crystal; symmetry; case; method; remark; result
α-Al2O3; R-3c; Cr on Al's site, charge -1, spin 2, about C1 symmetry, nucleus: O with 3 Al at 1.81 to 1.93 Å and 1 Cr at 2.17 Å, 2.17 Å from the atom with the most spin; r2SCAN on HSE06 geometries; -; "C_Q(¹⁷O) 2.51 MHz; integrated spin magnetization in the atom's Voronoi volume 0.048 electrons"
otherwise H-covered Ge(001)-2×1; -; reaction Si(SiH3)4(g) → Si(SiH3)3* + SiH3* (dissociative adsorption) at the two atoms of one dimer (bare Ge and bare Ge), 2.56 nm² cell; r2SCAN+rVV10; not checked against measurements; "adsorption energy of the reactant before it reacts (negative values mean binding) -0.61 eV; E(product) − E(separated reactants) -2.28 eV"
bare Ni(111); -; ordered monolayer of the phosphonic acid C12H27O3P (R-PO(OH)2 → RPO3H* + ½ H2, R = dodecyl), 3.85 molecules per nm², 1 per cell; optB88-vdW on rev-vdW-DF2 geometries; "this kind of calculation missed its lab check; such changes were mostly too negative; noisy by about 0.05 eV"; ΔΦ -1.10 eV
gas-phase proton-transfer reaction WOCl3F + HCl → WOCl4 + HF; -; -; ωB97X-D3(BJ); -; "ΔS_rxn at 298 K and 1 bar -13.9 J/(mol K); zero-point vibrational energy contribution to the heat of reaction 4.0 kJ/mol"
thermal ALD of TiSi2 on Si/Ti-terminated C54-TiSi2(131) (axes a < b < c) from Ti(CH3)Cl3, then SiH2I2; -; doses: 10 Pa for 2 s then 100 Pa for 10 s, with 5 s purges; a mean-field microkinetic model on r2SCAN+rVV10//rev-vdW-DF2 (worse than guessing on published processes); "this model missed its lab check; growth from the precursor alone may be false; the model has no sink for the precursor's carbon, so any that stays limits growth; saturation is unsure, as dense layers rebuild the surface; no growth of TiSi2, with solid C favoured; that may be false, as this functional puts deposition too far uphill"; "net Si atom uptake per ALD cycle at 300 °C 0.00 atoms/nm²; net Ti atom uptake per ALD cycle at 300 °C 0.00 atoms/nm²; net Si atom uptake per ALD cycle at 400 °C 0.00 atoms/nm²; net Ti atom uptake per ALD cycle at 400 °C 0.00 atoms/nm²"
gas-phase ion-pair formation e⁻ + TeCl(NMe2) → TeCl⁻ + NMe2⁺ (rearranged) + e⁻; -; -; ωB97M-V//ωB97X-D3(BJ); not checked against measurements; thermochemical threshold E_th(0 K) 5.38 eV
otherwise H-terminated Si(110); -; reaction Si2H6(g) → Si2H5* + H* (dissociative adsorption) at two top atoms that face each other across a trough (bare Si and bare Si), 1.25 nm² simulation cell; transition-state theory on r2SCAN+rVV10; "this method missed its lab check on barriers; a barrierless path may exist"; "log10 of the reaction rate per free site in s⁻¹ from the gas at 1 Torr and 400 °C 3.3; log10 of the reaction rate per free site in s⁻¹ from the gas at 1 Torr and 600 °C 3.2; log10 of the reaction rate per free site in s⁻¹ from the gas at 1 Torr and 800 °C 3.2; log10 of the reaction rate per free site in s⁻¹ from the gas at 1 Torr and 1000 °C 3.3; log₁₀ of the first-order rate constant for reaction from the adsorbed state, in s⁻¹, at 400 °C 11.0; log₁₀ of the first-order rate constant for reaction from the adsorbed state, in s⁻¹, at 600 °C 11.1"
SiCl4* → SiCl3* + Cl* on the Si-terminated tetragonal WSi2(112) surface with 4.0 N(CH3)2/nm² preadsorbed; -; periodic surface cell of 1.24 square nanometres; harmonic transition-state theory on r2SCAN+rVV10//rev-vdW-DF2; "the same calculation in rev-vdW-DF2 missed its lab check on clean surfaces' barriers; the barrier may be too low, as DFT didn't follow the whole path; may be too fast, as any rise to the separated fragments isn't counted"; "log10(k_1/s⁻¹), forward step, T = 200 °C 2.5; log10(k_1/s⁻¹), forward step, T = 300 °C 4.4; log10(k_1/s⁻¹), forward step, T = 400 °C 5.7; base-10 logarithm of the reaction probability per incident gas molecule at 300 °C, if not blocked by the layer -8.2"